DFT results

BaBS3 [P1] was studied in r²SCAN+rVV10 and r²SCAN (remark: signs depend on the cell's orientation), where its piezoelectric coefficient e11 equals -0.05 C m⁻², its piezoelectric coefficient e12 equals 0.06 C m⁻², its piezoelectric coefficient e13 equals -0.03 C m⁻², its piezoelectric coefficient e14 equals -0.14 C m⁻², its piezoelectric coefficient e15 equals 0.01 C m⁻² and its piezoelectric coefficient e16 equals 0.09 C m⁻².

VMoO5 (vanadyl molybdate) [Cm] was studied in r²SCAN+U and HSE06 (remark: signs depend on the cell's orientation), where its piezoelectric coefficient e11 equals 1.18 C m⁻², its piezoelectric coefficient e12 equals 0.67 C m⁻², its piezoelectric coefficient e13 equals 1.23 C m⁻², its piezoelectric coefficient e15 equals -0.92 C m⁻², its piezoelectric coefficient e24 equals 0.08 C m⁻² and its piezoelectric coefficient e26 equals 1.44 C m⁻².

Within r²SCAN+rVV10 and r²SCAN, wurtz-kesterite Ag2CdSnS4 (remark: signs depend on the cell's orientation) is found to have a piezoelectric coefficient e11 of 0.47 C m⁻², a piezoelectric coefficient e12 of -0.27 C m⁻², a piezoelectric coefficient e13 of -0.27 C m⁻², a piezoelectric coefficient e15 of 0.02 C m⁻², a piezoelectric coefficient e24 of -0.01 C m⁻² and a piezoelectric coefficient e26 of -0.22 C m⁻².

Within r2SCAN, Bi2SiO5 (bismuth metasilicate) [Cmc21] (remark: signs depend on the cell's orientation) is found to have a piezoelectric coefficient e15 of -0.25 C m⁻², a piezoelectric coefficient e24 of 2.12 C m⁻², a piezoelectric coefficient e31 of 2.41 C m⁻², a piezoelectric coefficient e32 of 2.92 C m⁻² and a piezoelectric coefficient e33 of 3.76 C m⁻².

Within r²SCAN+rVV10 and r²SCAN, CuBe2GaTe4 [I-42m] (remark: signs depend on the cell's orientation) is found to have a piezoelectric coefficient e14 of -0.17 C m⁻² and a piezoelectric coefficient e36 of -0.10 C m⁻².

Within r²SCAN+U and HSE06, BaMoSbO6 [P312] (remark: signs depend on the cell's orientation) is found to have a piezoelectric coefficient e14 of 0.06 C m⁻² and a piezoelectric coefficient e22 of -0.04 C m⁻².

Sr2Ga2SiO7 [P21] was studied in r2SCAN (remark: signs depend on the cell's orientation), where its piezoelectric coefficient e34 equals 0.05 C m⁻² and its piezoelectric coefficient e36 equals 0.19 C m⁻².

Within r2SCAN, stannite copper zinc silicon selenide (remark: signs depend on the cell's orientation) is found to have a piezoelectric coefficient e14 of -0.01 C m⁻² and a piezoelectric coefficient e36 of 0.01 C m⁻².

α-boron trioxide was studied in r2SCAN (remark: signs depend on the cell's orientation), where its piezoelectric coefficient e11 equals -0.20 C m⁻² and its piezoelectric coefficient e14 equals 0.09 C m⁻².

AlB12C2 [Cm] was studied in r²SCAN and HSE06 (remark: signs depend on the cell's orientation), where its piezoelectric coefficient e31 equals 0.16 C m⁻², its piezoelectric coefficient e32 equals -0.17 C m⁻², its piezoelectric coefficient e33 equals -0.19 C m⁻² and its piezoelectric coefficient e35 equals 0.54 C m⁻².

MnSc2VO6 [P1] was studied in r²SCAN+U and HSE06 (remark: signs depend on the cell's orientation), where its piezoelectric coefficient e31 equals 0.85 C m⁻², its piezoelectric coefficient e32 equals 0.78 C m⁻², its piezoelectric coefficient e33 equals 1.19 C m⁻², its piezoelectric coefficient e34 equals 0.12 C m⁻², its piezoelectric coefficient e35 equals 0.36 C m⁻² and its piezoelectric coefficient e36 equals -0.23 C m⁻².

Within r2SCAN, Cu3POSe3 [Cm] (remark: signs depend on the cell's orientation) is found to have a piezoelectric coefficient e31 of 0.52 C m⁻², a piezoelectric coefficient e32 of 0.20 C m⁻², a piezoelectric coefficient e33 of 0.44 C m⁻² and a piezoelectric coefficient e35 of -0.18 C m⁻².

CdInPSe [R3m] was studied in r²SCAN+rVV10 and r²SCAN (remark: signs depend on the cell's orientation), where its piezoelectric coefficient e15 equals -0.07 C m⁻², its piezoelectric coefficient e22 equals -0.10 C m⁻², its piezoelectric coefficient e31 equals -0.09 C m⁻² and its piezoelectric coefficient e33 equals 0.17 C m⁻².

Within r2SCAN, AgZn2AlO4 [I-42m] (remark: signs depend on the cell's orientation) is found to have a piezoelectric coefficient e14 of -0.56 C m⁻² and a piezoelectric coefficient e36 of -0.64 C m⁻².

Cu3TaTeSe2S [Cm] was studied in r2SCAN (remark: signs depend on the cell's orientation), where its piezoelectric coefficient e11 equals 0.08 C m⁻², its piezoelectric coefficient e12 equals 0.02 C m⁻², its piezoelectric coefficient e13 equals 0.06 C m⁻², its piezoelectric coefficient e15 equals -0.10 C m⁻², its piezoelectric coefficient e24 equals 0.11 C m⁻² and its piezoelectric coefficient e26 equals -0.02 C m⁻².

Within r2SCAN, Na2In2SiS6 [Cc] (remark: signs depend on the cell's orientation) is found to have a piezoelectric coefficient e31 of -0.09 C m⁻², a piezoelectric coefficient e32 of 0.07 C m⁻², a piezoelectric coefficient e33 of -0.20 C m⁻² and a piezoelectric coefficient e35 of -0.11 C m⁻².